| formula | space group | case | functional | remark | result |
|---|---|---|---|---|---|
| a-InGaZnO₄ cooled at a rate of 3 × 10¹² K/s | - | Ga atom (bonded to 4 O; 3.87 Å from the defect) at an O vacancy holding two H (charge +2; as one H on metal and a hydroxyl; the missing O was bonded to 2 In, 1 Ga and 1 Zn; nearest metals Ga at 1.9 Å, Zn at 2.1 Å, In at 2.3 Å, In at 2.5 Å and Zn at 3.3 Å) | HSE06 on r²SCAN geometries | such values missed their lab check; a learned potential made the glass | ⁷¹Ga quadrupole coupling constant (C_Q) -18.5 MHz |
| clean Si–Co–Si-terminated CoSi₂(111) | - | etch step HCl(g) → Cl (on 1 Si) + H (on 1 Co and 1 Si) (HCl breaking its H-Cl bond), periodic surface cell, 1.10 nm² in area | RPBE//r²SCAN+rVV10 | not checked against measurements | adsorption energy before reaction (negative if bound) 0.00 eV; reaction energy from the separated reactants to the product -0.91 eV |
| aqueous cleavage of the Si-O bond of SiF3-OAs(OH)2 (a cluster model of arsenic-doped oxide) by HF with H3O⁺ | - | microsolvated by 3 additional H2O, c(preassociated etchant) = 1 mol/L, associative path | ωB97M-V/C-PCM//B3LYP-D4 | this method missed its lab check | G(reactant complex) − G(separated reactants) at 25 °C 22.8 kJ/mol; free energy of TS1 (Si–F formation with H transfer) relative to the isolated reactants at 25 °C 42.5 kJ/mol; Gibbs free energy of the first intermediate (adduct) relative to the separated reactants at 25 °C 23.1 kJ/mol; Gibbs free energy of TS2 (2 H transfers) relative to the separated reactants at 25 °C 40.5 kJ/mol; Gibbs free energy of the second intermediate (adduct) relative to the separated reactants at 25 °C 26.7 kJ/mol; G_rel of the 3rd TS (Si-O bond-forming step, T = 25 °C, zero at separated reactants) 35.5 kJ/mol |
| S-substituted Σ5 (210)[001] STGB (Al site) of CsCl-type RuAl | - | with 0.84 solute atoms per square nanometre | PBEsol | not checked against measurements | minimum E_seg with respect to an equivalent bulk RuAl site (negative if bound) -1.00 eV |
| amorphous SiO₂ bearing 4.1 silicon-bound CH₃ groups per square nanometer | - | Ru atom (in O4Ru; bonded to 4 O) of reacted RuO4 (turned into CH3O4Ru (with CH3 from the slab, on Si)), at a coverage of 0.69/nm² | r²SCAN on r²SCAN+rVV10 geometries | one small patch, and a learned potential made the glass; other products may be lower; less sure, as electrons probably drifted into a level that the hole pulls down | Bader charge on Ru in the core-hole state, including the charge of the hole 1.55 e; Bader electrons gained by the adsorbate upon core-hole creation (overestimates the charge transfer) 0.42 |
| K_i in amorphous La₂O₃ | - | in charge state +1, mean value across supercells | DD-PBE0 on r²SCAN geometries | not checked against measurements; a learned potential made the glass; a lower path may be missing; a saddle is unconfirmed | diffusion barrier for 10 Å of travel starting at the global-minimum site 3.24 eV |
| hydroxylated monoclinic HfO2(-111), with 2.3 terminal OH and 2.3 bridging OH per nm² | - | C atom (bonded to 2 H and 2 C; one of 2 alike) of intact adsorbed BuSH, coverage 0.76 per nm² | PBEsol ΔSCF on r²SCAN+rVV10 geometries | its lab check passed, but had no case like this | C 1s BE (vs. E_vac of the adsorbate-free surface, one-point calibration to experiment) 289.88 eV |
| H-saturated Ge(100)-2×1 (two H per dimer, one on each Ge) | - | band of the N-C stretch of CH2 bonded to C and N (mixed with the N-C stretch of CH3 bonded to N; skeletal bend at Hf bonded to Ge and three N; one mode per cell) at the reacting site after the step Ge-H* + Hf(NEtMe)4 → Ge-Hf(NEtMe)3* + HNEtMe, computational cell 1.3 nm² in area | PBEsol | not checked against measurements; the product may have lower forms | surface-normal component of the infrared intensity per cell 5.5 km/mol |
| hexagonal RhB | - | - | r2SCAN | not checked against measurements | total Fermi surface area, summed over both spins 16.7 Å⁻²; vF (Fermi-surface average) 8.69 ×10⁵ m/s; N(EF) 0.126 states/(eV atom) |
| gaseous AgCp | - | name: (cyclopentadienyl)silver | ωB97X-D3(BJ) | - | min. Ag-C distance (centre to ligand) 2.182 Å; longest centre–ligand distance r_max(Ag–C) 3.183 Å |
| Os2B3 | P63/mmc | r2SCAN structure | LAK | - | Sharvin conductance per unit area through the (0001) plane 0.274 ×10¹⁵ S/m²; Sharvin conductance per unit area through the (10-10) plane 0.479 ×10¹⁵ S/m²; Sharvin conductance per unit area through the (11-20) plane 0.511 ×10¹⁵ S/m²; Sharvin conductance per unit area through the (10-11) plane 0.478 ×10¹⁵ S/m² |
| gas-phase reaction [MoOF4]2 → 2 MoOF4 | - | - | a collision-limit estimate on ωB97M-V//PBE0-D3(BJ) | not checked against measurements | log10 k∞ (s⁻¹), upper bound, 200 °C 12.0 |
| hydrogenated amorphous silicon (a-Si:H) containing 10% hydrogen (H₁₂Si₁₀₈ supercell) | - | reaction Si-H + HF → Si-F + H2 of one molecule with one Si-H bond, at one 1.5 Å bond picked as typical, with the attacked Si bonded to H at 1.50, Si at 2.30, Si at 2.30 and Si at 2.36 Å, and the leaving H to 1 Si, in the product | r²SCAN+rVV10 | a learned potential made the glass | net charge on the attacked Si by Bader partitioning 0.68 e; QTAIM charge of the molecule's F atom -0.88 e |
| wurtzite GaN | - | Mn_Ga-V_Ga pair, M_tot = 5 μ_B at q = 0, M_tot = 4 μ_B at q = -1 | HISS | the spin is unsure; such values missed their lab check | ΔE_rel at q = 0, initial geometry q = -1 0.70 eV; Huang-Rhys parameter for charge state 0, from the relaxed geometry of charge state -1 17; effective mode energy in charge state 0, one-dimensional 0/-1 configuration coordinate 37 meV; ΔE_rel at q = -1, initial geometry q = 0 0.74 eV; Huang-Rhys parameter for charge state -1, from the relaxed geometry of charge state 0 17; effective mode energy in charge state -1, one-dimensional 0/-1 configuration coordinate 39 meV |
| gallium and niobium co-doped tetragonal-phase Hf₀.₅Zr₀.₅O₂ (P42/nmc), at 12.5% and 12.5% of cation sites, respectively | - | zero stress, one Hf₁₂Zr₁₂Ga₄Nb₄O₆₄ special quasirandom structure (SQS) | r2SCAN | not checked against measurements; the tetragonal cell is distorted, and is tetragonal only on average | calculated energy band gap (counting any defect levels) 3.62 eV |
| rutile (TiO₂) | - | As_Ti, best-case growth conditions for incorporation, μ_As = -1.18 eV and μ_Ti = -7.32 eV with the elemental standard states as zero | r²SCAN with HSE06 band edges | not checked against measurements | energy of formation for net charge +1 with the electron chemical potential at the VBM -1.99 eV; defect formation energy with EF halfway between the VBM and CBM -0.30 eV |
| O_i at the Σ17 (1 -5 5)/(-7 -1 1) asymmetric GB of bcc Mo, 61.9° misorientation | - | site no. 38 of 60 in order of increasing energy from a machine-learning potential, 0.71 solutes per nm² | PBEsol + Landauer transport | the same calculation in r2SCAN missed its lab check on pure metals' clean boundaries; may depend on the cell's size | excess specific resistance relative to the clean boundary 0.037 fΩ m²; resistance–area product (RA) 0.936 fΩ m²; mean probability of electron backscattering into the (1 -5 5) grain for incidence from that grain 52.6 %; mean probability of electron backscattering into the (-7 -1 1) grain for incidence from that grain 55.0 %; Landauer conductance per unit area 0.5746 ×10¹⁵ S/m² |
| the gas-phase reaction CH3CH(CH3)NCHCHNH → CH3CHCH3 + NHCHCHN | - | - | optB88-vdW//PBE0-D3(BJ) | not checked against measurements | ΔH_rxn at 298 K 307.9 kJ/mol |
| amorphous In-Ga-Zn oxide (In:Ga:Zn = 1:3:2) | - | O atom (neighbours Ga at 1.83 Å (which has 4 O), Zn at 1.89 Å (4 O), Zn at 1.91 Å (4 O); 2.87 Å from the defect) at an O vacancy (charge +1; the missing O was bonded to 2 Ga and 2 Zn; nearest metals Zn at 1.4 Å, Ga at 1.8 Å, Zn at 2.3 Å, Ga at 2.3 Å and Ga at 3.4 Å) | HSE06 on r²SCAN geometries | not checked against measurements; a learned potential made the glass; this form is never the stable one in HSE06 | oxygen-17 isotropic hyperfine coupling (HFC) -36.3 MHz; principal ¹⁷O HFCC (smallest in magnitude) -24.2 MHz; ¹⁷O hyperfine tensor eigenvalue of second-largest magnitude -24.3 MHz; ¹⁷O hyperfine principal value (largest in magnitude) -60.4 MHz |
| bare Rh(111) | - | Cl atom (in Cl5W; bonded to W) of reacted WCl6 (split into Cl5W (on Rh) and Cl (on Rh)), coverage 1.01 per nm² | r²SCAN+rVV10 | other products may be lower | internuclear distance of the chlorine-tungsten bond 2.34 Å; Δz above the uppermost heavy atom of the adsorbate-free surface 4.4 Å |
| free-standing h-BN monolayer with one B vacancy and one Cr adatom, at 2% biaxial tensile strain | - | - | HSE06+rVV10 on r²SCAN+rVV10 geometries | the same calculation in r2SCAN+rVV10 missed its lab check | E_ads at the most favorable site, referenced to the isolated atom, positive for binding 9.09 eV; transition-state energy for penetration relative to the free atom -7.96 eV |
| Rb-Bi compound RbBi₂ | Fd-3m | r²SCAN geometry | r²SCAN with spin–orbit coupling + Boltzmann transport with a constant relaxation time | the same calculation in r2SCAN missed its lab check on Hall coefficients for a constant mean free path; without dispersion, so weakly bound layers or chains may lie too far apart | ordinary low-field Hall coefficient RH at 295 K (negative for electrons) -0.628 ×10⁻¹⁰ m³/C |
| an isolated pair of neutral Sc and In atoms | - | lowest electronic state found, head-on collision, by centre-of-mass energy | scalar-relativistic MP2 | not checked against measurements | r_min at 1 eV 2.233 Å; r_min at 10 eV 1.701 Å; r_min at 30 eV 1.419 Å; r_min at 100 eV 1.103 Å; r_min at 300 eV 0.836 Å; r_min at 1000 eV 0.603 Å |
| NH₂/NH-terminated amorphous Si₃N₄ (4.3 NH₂/nm², 4.3 NH/nm²) | - | reaction N-H* + MoCp2H2 → N-MoH2(C5H5)* + CpH (MoCp2H2 = bis(cyclopentadienyl)dihydridomolybdenum), 1.16 nm² surface unit cell, gas-phase pressure of 10 Pa | transition-state theory on ωB97M-V//r²SCAN+rVV10 | r2SCAN+rVV10 missed its lab check on sticking probabilities; its edge-sharing tetrahedra may be unusually reactive; one patch of a glass that a learned potential made; the slab has a lower form | log10 of the site-normalized net reaction rate in s⁻¹ at 150 °C, with competing channels neglected -22.2; log10 of the site-normalized net reaction rate in s⁻¹ at 250 °C, with competing channels neglected -18.3; log10 of the site-normalized net reaction rate in s⁻¹ at 350 °C, with competing channels neglected -15.6; log10 of the site-normalized net reaction rate in s⁻¹ at 450 °C, with competing channels neglected -13.6 |